compound, system, method, remark, result
bare TiN(100), "surface Ti atom (bonded to 5 N, and to S of the adsorbate; 0.1 Å below the adsorbate-free surface's top heavy atom) beside intact adsorbed thiophene, coverage 0.86 per nm²", r²SCAN ΔSCF on r²SCAN+rVV10 geometries, "its lab check passed, but had no case like this; its calibration, in a metal, may not carry over", "Ti 2p3/2 BE (vs. EF, one-point calibration to experiment) 454.86 eV"
clean C54 TiSi2(001) surface, "surface Ti atom (bonded to 8 Si, and to Cl and Ta of the adsorbate; level with the adsorbate-free surface's top heavy atom; one of 2 alike) beside intact adsorbed TaCl5, coverage = 0.64/nm2", r²SCAN ΔSCF on r²SCAN+rVV10 geometries, "its lab check passed, but had no case like this; the thin slab distorts; the surface is metastable, as it has a lower form; its calibration, in a metal, may not carry over; at best metastable, as a reacted form is lower", "Ti 2p3/2 BE (vs. EF, one-point calibration to experiment) 453.97 eV"
amorphous HfO2 capacitor with TiN(111) electrodes and 5.2 excess O atoms per nm², Ti atom (bonded to 6 N at 2.07 to 2.16 Å; 2.3 Å into the electrode from the electrode's outer plane) in a stack, PBEsol ΔSCF on r²SCAN geometries, "atoms' shifts narrowly missed their lab check; one small model of the interface; the stack has a lower, rebuilt form", "Ti 2p3/2 BE (vs. EF, calibrated to one measured line) 455.65 eV; ΔBE (Ti 2p, vs. electrode-interior mean) 0.00 eV; Ti 2p core-level shift in the initial-state approximation, referenced to the mean line inside the electrode 0.00 eV; final-state relaxation contribution to the Ti 2p binding-energy shift with respect to the average line inside the electrode 0.00 eV"